First-principles data

Task: estimate the HSE06-D3(BJ)//r2SCAN+rVV10 result for the reaction O-H* + Hf(MeCp)2Me2 → O-Hf(MeCp)Me2* + MeCpH (Hf(MeCp)2Me2 = dimethylbis(methylcyclopentadienyl)hafnium) on a-HfO₂ (6.7 OH/nm²) (lateral cell area: 1.19 nm²) (remark: r2SCAN+rVV10 missed its lab check on barriers; a lower path may exist; crowded by its periodic images; one patch of a glass that a learned potential made).
Answer: energy barrier with respect to the adsorbed state 1.54 eV and transition-state energy referenced to the reactants at infinite separation -0.17 eV

Q: What does optB88-vdW//r2SCAN+rVV10 give for the reaction PCl3 → PCl2* + Cl* (opening one of the surface's Si-Si bonds) on Cl-capped silicon (100)-(2×1) surface, one Cl on each atom of the dimers (lateral cell area: 1.18 nm²) (remark: r2SCAN+rVV10 missed its lab check on barriers)?
A: The energy barrier with respect to the adsorbed state is 2.19 eV and the transition-state energy referenced to the reactants at infinite separation is 1.79 eV.